First-principles data

Crystal & Symmetry & System & Functional & Remark & Result \\
\hline
sublimation Ag2(C10H19N2)2(s) → Ag2(C10H19N2)2(g) (C10H19N2 has SMILES CC(C)(C)N=C1CCC(C)(C)[N-]1) & - & molecular solid, space group: P21/c, formula units per primitive cell: 2 & rev-vdW-DF2 & this method missed its lab check on differences between like compounds; this functional's sublimation energies depend on the pseudopotentials & static-lattice sublimation energy 159.6 kJ mol⁻¹; ΔH_sub(298 K) estimated as ΔE_static − 2RT 154.6 kJ mol⁻¹; energy required to separate the crystal into isolated molecules frozen at their crystal geometry 162.6 kJ mol⁻¹; ΔE_relax (isolated molecule, crystal geometry → optimized geometry) -3.1 kJ mol⁻¹ \\
gas-phase reaction AsH2(NEt2) → AsH3 + EtN=CHMe & - & - & ωB97M(2)//PBE0-D3(BJ) & not checked against measurements & ΔH(298 K) of reaction 39.6 kJ mol⁻¹ \\
β-Si3N4(0001) with 6.0 NH2 and 6.0 NH per nm² & - & C atom (in a molecule with no bond to the surface; bonded to 3 H and C) of intact adsorbed acetic acid, coverage 0.67 per nm² & PBEsol ΔSCF on r2SCAN+rVV10 geometries & its lab check passed, but had no case like this & C 1s XPS peak position on a binding-energy scale zeroed at the adsorbate-free surface's vacuum level and calibrated with one measured line 289.63 eV \\
(0001)-oriented α-Al2O3 with a hydroxylated surface, 15.3 bridge-bonded OH per nm² & - & reaction O-H* + Si2Cl6 → O-Si(SiCl3)Cl2* + HCl (first ligand exchange; SiCl3 = trichlorosilyl), 1.37 nm² surface cell & transition-state theory on rev-vdW-DF2//r2SCAN+rVV10 & r2SCAN+rVV10 missed its lab check on barriers; a more strongly bound state lies off this path & common logarithm of the rate constant in s⁻¹ for the adsorbed reactant to cross the barrier at 100 °C 2.9; common logarithm of the rate constant in s⁻¹ for the adsorbed reactant to cross the barrier at 200 °C 4.9; common logarithm of the rate constant in s⁻¹ for the adsorbed reactant to cross the barrier at 300 °C 6.2; common logarithm of the rate constant in s⁻¹ for the adsorbed reactant to cross the barrier at 400 °C 7.1 \\
anatase TiO2 supercell of 16 formula units with 1 Ti replaced by Mg and 1 O vacancy & - & lowest-energy config. found, stress = 0, SG Pm, ideal anatase axes a ≤ b & r2SCAN+rVV10 & not checked against measurements; the cell is polar, so this may be a frozen ferroelectric's response; includes local shifts around the defects & polarization estimated from nominal ionic charges 1.4 μC/cm² \\
c-boron arsenide & - & Fe at the B position, 1×10²⁰ cm⁻³ of defects in the +1 charge state, neglecting phonon-carrier scattering & HSE06 (partly with r2SCAN force constants) + T-matrix and Boltzmann transport & the same calculation in r2SCAN missed its lab check on dopants that give free carriers; from a small supercell, whose images affect the defect strongly & lattice thermal conductivity (LTC) at T = 200 K 227 W/mK; lattice thermal conductivity (LTC) at T = 400 K 142 W/mK; lattice thermal conductivity (LTC) at T = 600 K 112 W/mK \\
amorphous form of InGaZnO4 & - & Zn atom (bonded to 4 O; 3.91 Å from the defect) at an O vacancy holding one H (charge +1; as H on metal; the missing O was bonded to 1 Ga and 2 Zn; nearest metals Ga at 1.7 Å, Zn at 2.2 Å, Zn at 2.3 Å, Ga at 3.2 Å and Ga at 3.4 Å) & LAK on r2SCAN geometries & such values missed their lab check; a learned potential made the glass & ⁶⁷Zn quadrupole coupling constant (C_Q) 16.5 MHz \\
Mo(110) surface with a 1/2 ML (2×1) oxygen overlayer in threefold sites & - & surface Mo atom (bonded to 2 O and 10 Mo, and to Si of the adsorbate; 1.1 Å below the adsorbate-free surface's top heavy atom) beside intact adsorbed Si2H6, at a coverage of 0.89/nm² & r2SCAN ΔSCF on r2SCAN+rVV10 geometries & its lab check passed, but had no case like this; partly dissociated, with a bond stretched by over 18% & Fermi-referenced Mo 3d5/2 XPS binding energy calibrated to a single measured peak 228.24 eV; Mo 3d5/2 BE shift from the substrate signal 0.34 eV; Mo 3d5/2 XPS shift due to initial-state effects, measured from the substrate's own peak 0.42 eV; ΔBE_final(Mo 3d5/2) vs. substrate peak -0.08 eV \\
the reaction C2H5* → C2H4* + H* on Si-terminated NbSi2(10-12) & - & - & harmonic transition-state theory on rev-vdW-DF2 & this method missed its lab check on barriers; the barrier may be too low, as DFT didn't follow the whole path & log10(k_1/s⁻¹), forward step, T = 200 °C -1.1; log10(k_1/s⁻¹), forward step, T = 300 °C 1.3; log10(k_1/s⁻¹), forward step, T = 400 °C 3.0; log10 k_b (s⁻¹ per site, unit coverages) at 300 °C 3.1 \\
hydrogenated amorphous silicon carbonitride (SiCN:H) with 39% H (modelled as Si36N22C28H54) & - & reaction Si-CH3 + H2O → Si-OH + CH4 of one molecule with one Si-CH3 bond, at one 1.85 Å bond picked for a low product, with the attacked Si bonded to 2 N and 2 C, and the leaving C to 3 H and 1 Si at angles of 108°, 110° and 114° to the bond & r2SCAN on r2SCAN+rVV10 geometries & not checked against measurements; the glass is a bond-switching model & pre-reactive complex energy relative to the separated reactants (free molecule and empty glass) -0.28 eV \\
zinc-blende SiGe & F-43m & B on Ge's site next to interstitial H, an ordered alloy, charge -1, spin 1/2, about C3v symmetry, nucleus: Ge with 4 Si at 2.40 to 2.41 Å, 5.87 Å from the atom with the most spin, mean of 3 alike & DD-PBE0 on HSE06 geometries & this charge is never the stable one; probably depends on the cell's size; the isotropic part lacks core polarization & a_iso(⁷³Ge) -21.9 MHz; ⁷³Ge anisotropic hf coupling A_aniso (A∥ = A_iso + 2A_aniso) -0.45 MHz \\
gas-phase reaction Sb(NHtBu)3 → Sb(NH2)(NHtBu)2 + Me2C=CH2 & - & - & transition-state theory on CCSD(T)//PBE0-D3(BJ) & not checked against measurements & log10(k∞/s⁻¹) at 200 °C -17.3; log10(k∞/s⁻¹) at 300 °C -12.0; log10(k∞/s⁻¹) at 400 °C -8.2 \\
gas-phase Mo(C4H6)(CO)2⁺ production via e⁻ + Mo(C4H6)(CO)3 → Mo(C4H6)(CO)2⁺ + CO + 2e⁻ & - & ligand: butadiene & ωB97M-V//ωB97X-D3(BJ) & not checked against measurements; far from the other functionals; a ground state's spin is unsure & thermochemical reaction threshold ΔE(0 K) 8.65 eV \\
NiSi growth by thermal ALD from the tetramethylethylenediamine complex Ni(tmeda)Cl2 followed by SiH2I2 on a NiSi(111) surface terminated by both Ni and Si & - & doses: 10 Pa for 2 s then 100 Pa for 10 s, with 5 s purges, tmeda: tetramethylethylenediamine & a mean-field microkinetic model on optB88-vdW//rev-vdW-DF2 (worse than guessing on published processes) & this model missed its lab check; growth from the precursor alone may be false; the model has no sink for the precursor's carbon, so any that stays limits growth; some by-products' volatility is assumed; a dose's limit may be the assumed depth at some temperatures & minimum temperature of the ALD window, scanned from 50 to 400 °C 150 °C \\
alpha-quartz silica & - & interstitial F atom, in the q = +1 charge state & r2SCAN & such values missed their lab check; metastable, as the same atoms form a lower defect; a lower, rearranged state exists; the frozen core may make Si's shifts 10 to 20% too large & average change in silicon 2p binding energy from its perfect-crystal value for 2 atoms 2.6 Å from the defect center (initial-state approximation) 1.89 eV; initial-state chemical shift of the silicon 2p binding energy for one atom 2.7 Å from the centre of the defect, referenced to the perfect lattice 0.77 eV; initial-state chemical shift of the silicon 2p binding energy for one atom 3.0 Å from the centre of the defect, referenced to the perfect lattice 0.72 eV; initial-state chemical shift of the silicon 2p binding energy for one atom 3.4 Å from the centre of the defect, referenced to the perfect lattice 0.90 eV \\
the reaction Mo((CH3)3CN)2N* → Mo((CH3)3CN)2* + N* on Mo/N-terminated β-Mo2N(001) & - & - & harmonic transition-state theory on RPBE//rev-vdW-DF2 & the program warned about an electronic state & log10(k_1/s⁻¹), forward step, T = 200 °C 8.5; log10(k_1/s⁻¹), forward step, T = 300 °C 9.4; log10(k_1/s⁻¹), forward step, T = 400 °C 10.0; log10 k_b (s⁻¹ per site, unit coverages) at 300 °C 3.5 \\